Computed values

crystal, symmetry, theory, remark, lattice-mediated part of the Pockels coefficient r22 [pm/V]
KGe₃TaO₉, "P6̄c2, no. 188", DFT-r2SCAN, signs depend on the cell's orientation, -0.55